DFT results

## HfNb2N3 in P-3m1, #164
GGA-PBE results
remark: doubtful: it includes the strain energy of another functional's geometry
formation energy: -1.4 eV/atom

## Ga3AlB2N6 in Cm
MACE-MPA-0 (machine-learned potential) results
formation energy: -0.4 eV/atom

## cadmium metasilicate in R-3c, #167
rSCAN results
formation energy: -2.1 eV/atom
experiment: CdSiO3 (monoclinic, P21/c): formation enthalpy -1189 kJ/mol (298 K)

## ordered Ge0.75Sn0.25 in Cm, #8
GGA-PBE results
formation energy: 0.0 eV/atom

## HfZrNiP in Pm, #6
GGA-PBEsol results
remark: doubtful: it includes the strain energy of another functional's geometry
formation energy: -1.1 eV/atom

## NdAuAl in P6_3/mmc, #194
GGA-PBEsol results
formation energy: -0.7 eV/atom

## CaNa2ZrS4 in Pc, #7
GGA-PBEsol results
formation energy: -1.6 eV/atom

## MnFePt6 in P4/mmm, #123
AM05 results
remark: doubtful: it includes the strain energy of another functional's geometry
formation energy: -0.2 eV/atom

## TiMoN2 in P63/mmc
DFT-LDA results
formation energy: -1.4 eV/atom

## SnZrSe3Te in P21/m
PBE+D3(BJ) results
formation energy: -0.8 eV/atom

## Nb2Cu in P4/mmm, #123
r²SCAN results
remark: doubtful: it includes the strain energy of another functional's geometry
formation energy: 0.6 eV/atom

## sinoite (disilicon dinitride oxide)
DFT-LDA results
remark: doubtful: it includes the strain energy of another functional's geometry
formation energy: -2.0 eV/atom
experiment: formation enthalpy -887.5 kJ/mol (sinoite, 298.15 K)

## ordered AlSe0.5S0.5 in P-6m2, #187
DFT-LDA results
remark: doubtful: it includes the strain energy of another functional's geometry
formation energy: -0.8 eV/atom

## ZrTi2V2N5 in Immm, #71
SevenNet-l3i5 (machine-learned potential) results
formation energy: -1.4 eV/atom

## NiAs-type vanadium monosulfide in P6_3/mmc, #194
GGA-PBE results
formation energy: -0.9 eV/atom
experiment: formation enthalpy -188 kJ/mol (B8, 298 K)

## ordered Si1.5Ge0.5C in P3m1, #156
GGA-PBEsol results
formation energy: 0.2 eV/atom

## ordered Sn0.5Si1.5GeC in Pm, #6
GGA-PBEsol results
formation energy: 0.2 eV/atom

## ordered Ti0.5Zr0.5SiO4 in I-4m2, #119
SevenNet-0 (machine-learned potential) results
formation energy: -2.9 eV/atom

## KRbSeBr6 in P4/nmm
r²SCAN+D3(BJ) results
remark: doubtful: it includes the strain energy of another functional's geometry
formation energy: -1.2 eV/atom

## TiNbV2N4 in P3m1, #156
GGA-PBEsol results
formation energy: -1.3 eV/atom

## TiTaN2 in P4/mmm
r²SCAN results
remark: doubtful: it includes the strain energy of another functional's geometry
formation energy: -1.5 eV/atom

## ordered AlP0.5As0.5 in F-43m, #216
PET-OMAD-S (machine-learned potential) results
formation energy: -0.5 eV/atom

## AlGaNP in Pc
SCAN results
remark: doubtful: it includes the strain energy of another functional's geometry
formation energy: -0.5 eV/atom

## In2Ga2PAs3 in R3m
optB88-vdW results
formation energy: -0.3 eV/atom

## YSc3Al2N6 in Cm, #8
rev-vdW-DF2 results
formation energy: -1.7 eV/atom

## LuPt4P2 in P42/mnm
DFT-LDA results
remark: doubtful: it includes the strain energy of another functional's geometry
formation energy: -0.8 eV/atom

## TaWO4 in I-4m2, #119
GGA-PBEsol results
formation energy: -2.3 eV/atom

## Ag2AuSn in Pm, #6
revPBE+D3(BJ) results
remark: doubtful: it includes the strain energy of another functional's geometry
formation energy: -0.1 eV/atom

## Pb5CdTe6 in C2/m, #12
PET-MAD-S 1.6 (machine-learned potential) results
formation energy: -0.5 eV/atom

## AlBP2 in Pmma, #51
revTPSS results
remark: doubtful: it includes the strain energy of another functional's geometry
formation energy: 0.2 eV/atom

## Ni6Si2Ge in P-6, #174
MS2 results
remark: doubtful: it includes the strain energy of another functional's geometry
formation energy: -0.4 eV/atom

## Al3B3N4P2 in P3m1, #156
DFT-LDA results
remark: doubtful: it includes the strain energy of another functional's geometry
formation energy: -0.2 eV/atom